First-principles data

PBE+D3(BJ) run on TaNbSe2Te2 in P-6m2, no. 187 finished: K0 = 44 GPa